Calculated properties

SnGe3RuP4 (P1) was studied in HSE06, where its mean distance from Sn to its 4 nearest neighbours equals 2.488 Å. Within AM05, ZrScN2 (P4/mmm) is found to have a density of states within about 0.2 eV of the Fermi level of 0.223 states/eV per atom and a mean Fermi velocity of 8.697 10⁵ m/s. Ga4B2N4AsP (Cm) was studied in PET-OMat-S (machine-learned potential), where its volume equals 12.2 Å³ per atom. Within GGA-PBEsol, AlYN2 (C2/m) is found to have a mean electron effective mass of 0.32 electron masses. GaInCu2S4 (I-4) was studied in PET-OMAD-S (machine-learned potential), where its transverse speed of sound in a polycrystal equals 2.410 km/s and its elastic Debye temperature equals 299.5 K. Au2SiSb (R-3m) was studied in GGA-PBEsol, where its volume equals 19.7 Å³ per atom. Zn3HgS2Se2 (Pm) (+3% uniaxial strain along [100]) was studied in LDA, where its energy relative to the unstrained cell equals 6.613 meV/atom and its uniaxial stress, positive in tension equals 3.262 GPa. monoclinic AlNbO4 (C2/m) (+2% biaxial strain in the (001) plane, other dimensions held) was studied in revPBE0, where its calculated band gap equals 5.84 eV. Nb6CN5 (R32) was studied in r2SCAN+rVV10, where its volume equals 10.9 Å³ per atom. AlGa3N2Sb2 (Pmm2) was studied in r²SCAN, where its lowest optical phonon at the zone centre (negative if imaginary) equals 43.87 cm⁻¹. Sn2SrCs2SeS3 (Cm) was studied in HSE06, where its mean distance from Se to its nearest neighbour equals 2.776 Å and its mean distance from S to its nearest neighbour equals 2.553 Å. GaAsO3 (R3m) was studied in TM (remark: doubtful: the cell isn't fully relaxed), where its formation energy equals -1.55 eV per atom. Pt3Ag2Cu (P-3m1) was studied in r²SCAN, where its resistivity from phonons at 300 K (in the basal plane) equals 3.580 μΩ cm, its resistivity from phonons at 300 K (along c) equals 4.856 μΩ cm, its electron-phonon coupling constant λ equals 0.187 and its electrons' mean free path at 300 K equals 26.35 nm. Ti2S (P6_3/mmc) was studied in r²SCAN, where its lattice constant a equals 3.204 Å, its lattice constant c equals 10.84 Å, its density equals 4.405 g/cm³ and its mean distance to the nearest neighbour equals 2.467 Å. As measured, Ti2S (Pnnm) has a density of 4.6 g/cm³. Within r2SCAN-L, Na2AlGaS4 (I-42m) (remark: doubtful) is found to have a hole mass (harmonic mean over directions) of 0.838 m_e. Zn6S5Te (P3m1) was studied in EV93, where its calculated smallest direct gap equals 0.845 eV.